Formula; Functional; Remark; Phonon-limited resistivity at 295 K, xx component, along a [uOhm cm]; Intrinsic (phonon) resistivity ρyy along b at 295 K [uOhm cm]; Phonon-limited resistivity at 295 K, zz component [uOhm cm]; Electron–phonon-limited resistivity ρxz(295 K) [uOhm cm]; Directionally averaged electron-phonon resistivity at 295 K [uOhm cm]
monoclinic CoGe; PBEsol + Boltzmann transport; the same calculation in r2SCAN missed its lab check; 48.9; 6.55; 40.6; 0.671; 15.2